First-principles data

1. Y3Sc4InN8 [Pm]: hybrid DFT (HSE06) calculated band-gap energy 1.5 eV
2. MgHfH3 [Cmcm]: DFT (LDA) calculated band-gap energy 0.0 eV
3. GaBP2 [P3m1]: HSE06@PBE calculated band-gap energy 1.1 eV
4. SnZrTi2O8 [Pmm2], under an applied pressure of 6 GPa: DFT-PBEsol calculated band-gap energy 2.4 eV
5. Ga3AlP4 [Pmm2], +2.25% shear deformation between [100] and [010]: PBE0@PBE calculated band-gap energy 2.8 eV
6. SnSi2GeO8 [P-1]: GW (G0W0 from PBE) calculated band-gap energy 4.8 eV
7. grattarolaite (Fe3PO7), (0001) in-plane biaxial strain of -2.25%, no out-of-plane cell relaxation: HSEsol (remark: not the ground state) calculated band-gap energy 3.1 eV
8. C [Fd-3m]: PBEsol+SOC calculated band-gap energy 4.0 eV [experimental value: band gap = 5.4 eV (diamond, 298 K)]